Q: What does GGA-PBEsol give for the (001) surface of TiO2(B) in C2/m (18.8 Å film)?
A: The EA is 4.44 eV.
Measurements on TiO2 (phase not stated) find an electron affinity of 4.2 eV (approximate, solar cell photoanode).